r2SCAN+rVV10 gives PdSBrCl (P-1, triclinic) a field gradient Vzz (S) of 20.5 ×10²¹ V/m², a field gradient's asymmetry (S) of 0.20, a quadrupole coupling size (S) of 34.4 MHz, a highest NQR line (S) of 17.3 MHz, a field gradient Vzz (Br) of 83.0 ×10²¹ V/m² and a field gradient's asymmetry (Br) of 0.02. r2SCAN+rVV10 predicts that C12H12Br2Cl2CuN2 (P-1, triclinic) has a field gradient Vzz (Cl) of 34.7 ×10²¹ V/m², a field gradient's asymmetry (Cl) of 0.15, a quadrupole coupling size (Cl) of 68.5 MHz and a highest NQR line (Cl) of 34.4 MHz. r2SCAN+rVV10 gives Tl3Pu3HfTe8 (R-3m) a field gradient Vzz (Tl) of -3.95 ×10²¹ V/m², a field gradient's asymmetry (Tl) of 0.46, a field gradient Vzz (Hf) of -3.04 ×10²¹ V/m², a field gradient's asymmetry (Hf) of 0.00, a quadrupole coupling size (Hf) of 248 MHz and a highest NQR line (Hf) of 53.1 MHz. r2SCAN gives Ti4Al2CN (P-3m1, trigonal) a field gradient Vzz (N) of 0.08 ×10²¹ V/m², a field gradient's asymmetry (N) of 0.00, a quadrupole coupling size (N) of 0.039 MHz and a highest NQR line (N) of 0.030 MHz.